the study of doping limits (r2SCAN, against HSE06's band edges) gives Ba2LuCuO4 (space group P4/mmm) an n-type Fermi-level pinning position below the conduction band edge of 1.056 eV and an E_F − E_V at the p-type doping limit of 0.91 eV.